formula & space group & system & method & remark & result \\
\hline
Ta5N6 & P63/mcm & Hf migration by the interstitial mechanism & RPBE on r2SCAN geometries & not checked against measurements; a lower path may be missing; may be a little too low, as the path may rely on the cell's periodic images & migration barrier (within the (001) plane) 5.06 eV; upper bound on the migration barrier (in all three dimensions) 6.34 eV; solution energy at the highest saddle (against bulk Hf) 5.26 eV; migration barrier as a true interstitial, never resting on a host atom's site 14.06 eV \\
one Sn atom incorporated in the a-SiC:H network with 42% H & - & charge +2, Fermi level at mid-gap, mean over cells' lowest sites & r2SCAN+rVV10 on r2SCAN geometries & not checked against measurements; the glass is a bond-switching model & solution energy (against bulk Sn) 4.57 eV; solution energy (against a free Sn atom) 1.18 eV \\
pristine Pt(111) & - & ordered monolayer of the phosphonic acid C8H19O3P (R-PO(OH)2 → RPO3H* + ½ H2, R = octyl), 4.28 molecules per nm², 2 per cell & r2SCAN+rVV10 on rev-vdW-DF2 geometries & not checked against measurements & work function of the uncoated surface 5.84 eV \\
hydroxylated wurtzite ZnO(0001) surface with 5.6 OH per nm² in bridge sites & - & surface Zn atom (bonded to 3 O, and to O of the adsorbate; 1.2 Å below the adsorbate-free surface's top heavy atom) beside the adsorbed product of the step O-InMe(dmp)* + H2O → O-In(OH)(dmp)* + CH4 (earlier: InMe2(dmp) binds at O-H and loses Me as CH4; dmp = 3-dimethylaminopropyl), coverage 0.92 per nm² & r2SCAN on r2SCAN+rVV10 geometries & the slab has an unscreened polarization field; the product may have lower forms & Bader charge of Zn (ground state) 1.31 e; Bader charge of Zn (with the core hole, counting its charge) 1.89 e \\
reactant complex of the gas-phase ligand exchange Ni(tmeda)Cl2 + SiH2I2 → Ni(tmeda)ClI + SiH2ClI & - & triplet; tmeda: tetramethylethylenediamine & ωB97M-V//ωB97X-D3(BJ) (ωB97X-V for some structures) & not checked against measurements & enthalpy at 298 K relative to the separated reactants -32.4 kJ/mol \\
amorphous Ga2O3 & - & O atom (bonded to 4 Ga; 2.88 Å from the defect) at interstitial H (charge -1; as a hydroxyl; nearest metals Ga at 2.5 Å, Ga at 2.5 Å, Ga at 2.7 Å, Ga at 2.9 Å and Ga at 3.1 Å) & DFT (r2SCAN) & not checked against measurements; a learned potential made the glass; metals trap two of the electrons; without the cell's charged background, about 0.2 eV higher per unit of positive charge; with the core hole its sign may differ & initial-state O 1s binding-energy shift (relative to its element's mean in the defect-free film) 0.14 eV; initial-state O 1s binding-energy shift (relative to the same atom without the defect) 0.73 eV \\
LaCl₃ (101̄0) surface & - & reaction La(OCH3)2* + Cl* + CH3OH(g) → La(OCH3)3* + HCl(g) at a top La atom (originally bonded to 8 Cl), 1.96 nm² cell & rev-vdW-DF2//r2SCAN+rVV10 & not checked against measurements; a state may be metastable & reaction energy of the ligand's uptake 0.61 eV \\
tetragonal (P42/nmc) Hf0.5Zr0.5O2 with Ge on 6.25% of the cation sites and Ce on 6.25% of the cation sites & - & stress-free, one quasi-random Hf14Zr14Ge2Ce2O64 cell & DFT (LDA) & the same calculation in r2SCAN+rVV10 missed its lab check & energy relative to the polar Pca21 phase -51.5 meV per formula unit \\